{"formula": "wolfram", "sg": "Pm-3n", "case": "interstitial Rh (Rh(i)) diffusion", "xc": "r²SCAN", "remark": "not checked against measurements", "transition-state solution energy of Rh, highest saddle, vs. elemental bulk Rh [eV]": 7.21}
{"formula": "IrO2", "sg": "P42/mnm", "case": "Mg migration by the interstitial mechanism", "xc": "r²SCAN", "remark": "not checked against measurements; a structure wasn't relaxed in its final electronic state", "transition-state solution energy of Mg, highest saddle, vs. elemental bulk Mg [eV]": -0.76}
{"formula": "titanium diboride", "sg": "P6/mmm", "case": "interstitial Cd (Cd(i)) diffusion", "xc": "r²SCAN", "remark": "not checked against measurements; may not be converged with the cell's size", "transition-state solution energy of Cd, highest saddle, vs. elemental bulk Cd [eV]": 15.81}
{"formula": "tantalum(III) nitride", "sg": "P-62m", "case": "interstitial Ir (Ir(i)) diffusion", "xc": "optB86b-vdW on r²SCAN geometries", "remark": "not checked against measurements; may not be converged with the cell's size", "transition-state solution energy of Ir, highest saddle, vs. elemental bulk Ir [eV]": 10.51}
{"formula": "elemental tantalum", "sg": "Im-3m", "case": "interstitial Ir (Ir(i)) diffusion", "xc": "PBEsol on r²SCAN geometries", "remark": "not checked against measurements", "transition-state solution energy of Ir, highest saddle, vs. elemental bulk Ir [eV]": 3.14}